## Si$_3$Se$_4$S$_3$ glass
r2SCAN results
remark: a learned potential made the glass
static k value: 5.59

## amorphous Si79La15Mg6 oxide
r2SCAN results
remark: a learned potential made the glass
energy of formation: -3.023 eV atom⁻¹

## As-Te-Se glass (38.4 at.% Te and 21.6 at.% Se, balance As)
r²SCAN+D3 results
remark: a learned potential made the glass
energy of formation: 0.0669 eV atom⁻¹

## Se-Ge glass (46 at.% Ge, balance Se)
r²SCAN with HSE06's shift results
remark: a learned potential made the glass
index of refraction at 1550 nm: 3.219

## IZO glass (In:Zn = 64:36)
r2SCAN results
remark: a learned potential made the glass
static k value: 15.8

## amorphous Si66Sr24Al10 oxide
r²SCAN+rVV10 results
remark: a learned potential made the glass
density: 2.958 g cm⁻³
E-modulus: 62.7 GPa
average cation coordination number: 4.69
average bond distance: 1.980 Å
formation energy E$_f$: -3.11 eV atom⁻¹

## amorphous C60H40 at 1.888 g/cm³
r²SCAN+rVV10 results
remark: a learned potential made the glass
E-modulus: 130 GPa
average number of nearest neighbors per atom: 3.31
average bond distance: 1.449 Å
formation energy E$_f$: 0.155 eV atom⁻¹
pressure: 7.8 GPa

## tin indium gallium tungsten oxide glass (Sn$_{0.31}$In$_{0.3}$Ga$_{0.22}$W$_{0.17}$O$_{1.91}$)
r²SCAN with HSE06's shift results
remark: a learned potential made the glass
theoretical Tauc gap: 3.34 eV
index of refraction at 633 nm: 2.021

## zinc tungsten indium oxide glass (Zn$_{0.8}$W$_{0.14}$In$_{0.06}$O$_{1.31}$)
r2SCAN results
remark: a learned potential made the glass
static k value: 14.6

## IGTO glass (Sn:Ga:In = 48:35:17)
r2SCAN results
remark: a learned potential made the glass
static k value: 14.0

## silicon sodium calcium oxide glass (Si$_{0.82}$Na$_{0.12}$Ca$_{0.06}$O$_{1.76}$)
r2SCAN results
remark: a learned potential made the glass
static k value: 4.75

## gallium tin zinc oxide glass (Ga$_{0.4}$Sn$_{0.34}$Zn$_{0.26}$O$_{1.54}$)
r2SCAN results
remark: a learned potential made the glass
static k value: 13.3

## LaHfAlON glass (23.4 at.% La, 10.4 at.% Hf, 9.5 at.% Al, 29.5 at.% O and 27.2 at.% N)
r2SCAN results
remark: a learned potential made the glass
static k value: 24.9

## Se-Sb-Ge glass (35 at.% Sb and 25 at.% Ge, balance Se)
r²SCAN+rVV10 results
remark: a learned potential made the glass
density: 5.258 g cm⁻³
E-modulus: 28.4 GPa
average number of nearest neighbors per atom: 2.92
average bond distance: 2.615 Å
formation energy E$_f$: -0.0628 eV atom⁻¹

## hafnium tantalum aluminum oxide glass (Hf$_{0.81}$Ta$_{0.12}$Al$_{0.07}$O$_{2.025}$)
r2SCAN results
remark: a learned potential made the glass
static k value: 18.5

## Se-Ge-Te-Si glass (25 at.% Ge, 14.1 at.% Te and 8 at.% Si, balance Se)
r²SCAN+D3 results
remark: a learned potential made the glass
theoretical E$_{gap}$ (excl. tail states): 1.54 eV